First-principles data

CaAs₂ (space group Cmcm, #63) / r2SCAN / energy relative to the P21/m structure: 58.19 meV/atom
CaSnS2 (space group P4/mmm) / r2SCAN (remark: doubtful) / energy relative to the P21/m structure: -19.74 meV/atom